First-principles data

compound & functional & remark & result \\
\hline
a single Si adatom on Si(100)-(2×1), with one Cl on each dimer atom & r²SCAN+rVV10 & a lower site may have been missed; relaxed in another spin state, of nearly the same energy & closest Si separation at the diffusion saddle point (lowest-barrier hop) 2.39 angstrom; perpendicular height at the transition state for the most favourable hop, referenced to the clean surface's highest atom -1.84 angstrom; Bader charge at the saddle point of the lowest-barrier hop 0.14 e; size of the adatom's Hirshfeld spin moment at the activated state of the easiest hop 0.62 Bohr magnetons \\
isolated In adatom on the clean (010) surface of NiSi (space group Pnma, shortest axis b) & r²SCAN+rVV10 & probably depends on the cell's size; the thin slab distorts; the surface is metastable, as it has a lower form & closest Si separation at the diffusion saddle point (lowest-barrier hop) 2.64 angstrom; perpendicular height at the transition state for the most favourable hop, referenced to the clean surface's highest atom 1.80 angstrom; Bader charge at the saddle point of the lowest-barrier hop 0.37 e; size of the adatom's Hirshfeld spin moment at the activated state of the easiest hop 0.00 Bohr magnetons \\
single P adatom on bare CoSi2(111), ending in a Si-Co-Si trilayer & r²SCAN+rVV10 & - & minimum adatom–Si distance in the ground-state adsorption geometry 2.18 angstrom; adatom z coordinate at its ground-state site, with the clean surface's topmost atom at z = 0 1.06 angstrom; Bader charge q in the most favorable site -0.66 e; magnitude of the adatom's Hirshfeld magnetic moment (spin only) at the lowest-energy site 0.00 Bohr magnetons \\